DFT results

- Na$_3$Fe$_2$S$_4$ (Pnma, #62): r2SCAN shifted to the HSE06 gap calculated blueshift of the absorption onset from the bandgap 0.12 eV, E$_{onset}$ (direct absorption, α = 10/μm) 2.89 eV, direct absorption coefficient at 589 nm 0.00 per μm, η$_{max}$ of an ideal 0.5 μm thick solar cell (direct transitions only) 7.6 %
- C$_9$H$_{10}$ClNO$_5$S (P$\bar{1}$, #2): r2SCAN+rVV10 number of 2p electrons per nitrogen atom in filled states 1.8, N 2p-band center vs. VBM (occupied states) -8.16 eV, number of 3p electrons per sulfur atom in filled states 2.7, S 3p-band center vs. VBM (occupied states) -4.19 eV, number of 3p electrons per chlorine atom in filled states 5.0, Cl 3p-band center vs. VBM (occupied states) -3.02 eV
- RuO(SO$_4$) (C2/c, #15): r²SCAN average Ru Bader charge 1.98 e, average S Bader charge 4.09 e, average O Bader charge -1.21 e
- C$_{18}$H$_{20}$N$_4$NiO$_6$ (P$\bar{1}$, #2): r2SCAN+rVV10 magnetic moment at the Ni site 1.66 μB
- CuMnVO$_4$ (Cmcm, #63): r2SCAN+U net magnetic moment μ 0.00 μ_B/atom
- HfTi$_4$Zn$_5$ (P4/mmm, #123): r²SCAN Fermi-level DOS projected onto Hf 5d orbitals (per eV per Hf atom) 0.36, Fermi-level DOS projected onto Ti 3d orbitals (per eV per Ti atom) 0.44, Fermi-level DOS projected onto Zn 3d orbitals (per eV per Zn atom) 0.007
- MoP$_4$O$_{12}$ (C2/c, #15): r2SCAN+U density-of-states mass of conduction electrons 19 m₀, conduction band effective density of states N$_c$ at 300 K 2.2e+21 cm⁻³, energy distance to the next-lowest conduction band with the same spin orientation 1.15 eV, DOS effective mass m*$_{DOS}$ (holes) 20 m₀, valence band effective density of states N$_v$ at 300 K 2.3e+21 cm⁻³, valence-band separation E$_{v1}$ − E$_{v2}$ within the VBM spin channel 0.13 eV
- RuBi$_4$I$_2$ (I4/m, #87): r2SCAN+rVV10 V$_{zz}$ at the Ru nucleus -3.27 ×10²¹ V/m², ruthenium electric field gradient (EFG) asymmetry parameter 0.00, Ru quadrupolar coupling constant C$_Q$ (absolute value) 36.3 MHz, frequency of the uppermost Ru NQR line 10.9 MHz, V$_{zz}$ at the I nucleus 33.1 ×10²¹ V/m², iodine electric field gradient (EFG) asymmetry parameter 0.60
- Ta$_2$AgZn (Cmm2, #35): r²SCAN 44 component of the elastic stiffness tensor in Voigt notation 30.1 GPa, 55 component of the elastic stiffness tensor in Voigt notation 93.3 GPa, 66 component of the elastic stiffness tensor in Voigt notation 77.8 GPa
- Ca3Zn2In3 (Cmcm): r²SCAN real part of the dielectric function at 633 nm -8.5, imaginary relative permittivity (2nk) at 633 nm 18
- Pd$_3$S (I$\bar{4}$, #82): r²SCAN DOS at E$_F$ 0.30 per eV per atom
- MgZrRuRh (P4mm, #99): r²SCAN calculated E$_{gap}$ 0.00 eV